DFT results

Q: What does DFT (PBEsol) give for W replacing Sc (WSc) in SrMgSc$_2$Au$_4$ [R-3m] (1/8 substitution)?
A: The density of states within about 0.4 eV of the Fermi level is 0.608 states/eV per atom.

Task: estimate the HSE06 hybrid DFT result for the (010) CoGa$_2$ surface [Fddd] (6.5 Å slab).
Answer: density of states within about 0.2 eV of the Fermi level 0.506 states/eV per atom

Q: What does BEEF-vdW give for Y$_2$PbTe$_4$ [C2/m]?
A: The hole mass (harmonic mean over directions) is 0.514 m_e.

Task: estimate the PET-OMAD-S (machine-learned potential) result for TiNbMo$_5$ [Fmm2].
Answer: bulk modulus 206 GPa